Cu3Au5In (Cm) was studied in GGA-PBEsol (remark: doubtful: the cell and its end members may not have kept one structure), where its mixing enthalpy with respect to C2/m Au₈In and C2/m Cu₈In equals -34.19 meV/atom.